Simulation summary

formula & space group & case & method & remark & result \\
\hline
CdSnBr4 & C2/m & - & r²SCAN+rVV10 & - & E$_{exfol}$ 11.4 meV Å⁻²; E$_{exf}$ 57 meV per atom; E$_{exf}$ (lower-energy stacking) 11.9 meV Å⁻² \\
CaGe2O5 & P-1 & Li on Ca's site, in the growth that favours it most & r²SCAN with HSE06 band edges & further charges may be stable & defect formation energy at the valence band maximum (q = +1) 2.40 eV; defect formation energy at the valence band maximum (q = 0) 1.60 eV; defect formation energy at the valence band maximum (q = -1) 3.01 eV \\
CuRh$_2$S$_2$Se$_2$ & Fd$\bar{3}$m & random-alloy phase & r²SCAN & - & ΔE$_f$ -0.52 eV/atom \\
Y3Mg3IrPd2 & P-62m & (11-20) surface, ending in 2 Mg over IrPd2 and, on the other side, ending in Mg over 2 Y & r²SCAN & - & surface energy γ̄ (mean of top and bottom surfaces) 1.08 J m-2; average isotropic surface stress (positive = tensile) 1.4 N/m \\
Ni$_2$TiGe & Fm$\bar{3}$m & neutral vacant Ti site, Ti-rich chemical potentials & r²SCAN & - & formation enthalpy 0.16 eV \\
iridium(V) fluoride & C2/c & (100) slab, F termination above F and IrF & r²SCAN+rVV10 & - & mean in-plane tensile surface stress 0.0 N/m \\
4H-SiC & P63mc & F on C's site next to P on C's site & HSE06 & F_C–P_C(+4) may not be converged & pair binding energy for Fermi energy at the valence band edge (energy cost of separating the pair) -1.16 eV \\
wolframite-type magnesium molybdate & P2/c & Co dopant on a Mg site & r²SCAN with HSE06 band edges & further charges may be stable & number of unpaired electrons (q = +3) 2; number of unpaired electrons (q = +1) 4; number of unpaired electrons (q = 0) 3 \\
Ti2AlN & R3m & (10-11) surface, ending in Ti over Al & r²SCAN & - & WF 3.57 eV \\
kyawthuite (bismuth antimonate) & C2/c & interstitial O & r²SCAN with HSE06 band edges & - & (0/2-) defect level above the top of the valence band 2.69 eV; (0/2-) defect level below the bottom of the conduction band 1.60 eV \\
Ba$_2$BiIrO$_6$ & P$\bar{1}$ & - & r²SCAN & - & shortest Ir–O bond length 1.97 angstrom; shortest Bi–O bond length 2.30 angstrom; shortest Ba–O bond length 2.76 angstrom \\
MgRhF$_6$ & R$\bar{3}$ & (01$\bar{1}$2) slab, a half layer of F termination above 2 F and MgRh, from the bulk band edges & HSE06 & - & E$_{vac}$ − E$_{CBM}$ 8.09 eV \\
skippenite (Bi$_2$TeSe$_2$) & - & Ni dopant on a Bi site, under the most favorable growth conditions for the defect & r²SCAN+rVV10 with HSE06 band edges & further charges may be stable & E$_{form}$ (E$_F$ at midgap) 0.88 eV \\
tetracobalt nitride & Pm$\bar{3}$m & (111) slab, N termination above 4 Co & r²SCAN & - & WF 5.72 eV \\
Ca$_3$AlP$_3$ & Pnma & antisite Ca on the Al sublattice & r²SCAN with HSE06 band edges & further charges may be stable & (0/-) defect level above the top of the valence band 0.26 eV; (0/-) defect level below the bottom of the conduction band 1.30 eV \\
red copper oxide & Pn$\bar{3}$m & defect pair of a Na dopant on a Cu site and a Mg dopant on a Cu site & HSE06 & - & total magnetic moment in charge state +1 0 μ_B \\
Li$_4$WO$_5$ & P$\bar{1}$ & Tb dopant on a Li site, site multiplicity 2, Wyckoff letter i, coordinates 0.07, 0.19, 0.7 & DD-RSH-CAM & 4f levels left out & (2+/+) defect level above the top of the valence band 4.74 eV; (2+/+) defect level below the bottom of the conduction band 1.90 eV; (+/0) defect level above the top of the valence band 4.87 eV; (+/0) defect level below the bottom of the conduction band 1.77 eV; (0/2-) defect level above the top of the valence band 5.06 eV; (0/2-) defect level below the bottom of the conduction band 1.58 eV \\
Cd$_2$OSe & I$\bar{4}$2d & vacant Cd site & r²SCAN with HSE06 band edges & further charges may be stable & zero-phonon energy for hole capture at a centre of charge +3 0.44 eV; reorganization energy for hole capture by the q = +3 defect 1.24 eV \\
Cu$_2$CdSiSe$_2$S$_2$ & C2 & (100) slab, a half layer of Cu termination above SeS, from the bulk band edges & HSE06 & - & E$_{vac}$ − E$_{CBM}$ 3.58 eV \\
MnFeSe$_2$ & P$\bar{4}$m2 & - & HSE06 & - & theoretical band gap energy E$_g$ of the free-standing monolayer 2.19 eV \\
KSm(SO$_4$)$_2$·H$_2$O & P2$_1$/c & (100) slab, O (out of OH) termination above O (out of SO), S (out of SO), O, H (out of OH) and O, from the bulk band edges & r²SCAN & 4f levels left out & VBM depth below vacuum 8.92 eV \\
bodieite (Bi$_2$(SO$_4$)(TeO$_3$)$_2$) & - & C dopant on an O site, frac. coords [0.2, 0.39, 0.01], Wyckoff symbol 8f & r²SCAN with HSE06 band edges & further charges may be stable & number of unpaired electrons (q = +4) 0.00; number of unpaired electrons (q = +3) 1; number of unpaired electrons (q = +2) 0.00; number of unpaired electrons (q = -2) 0.00 \\
MnGe2Te4 & R-3m & - & r²SCAN+rVV10 & - & E$_{exfol}$ 21.3 meV Å⁻²; E$_{exf}$ 42 meV per atom; Fermi-level DOS of the isolated layer 0.30 per eV per atom; monolayer WF 4.84 eV; monolayer thickness excluding van der Waals radii 10.46 angstrom \\
Cu$_2$Al$_2$Te$_3$S & C2 & (001) slab, Cu termination above Te, from the bulk band edges & r²SCAN+rVV10 & - & E$_{vac}$ − E$_{CBM}$ 3.52 eV \\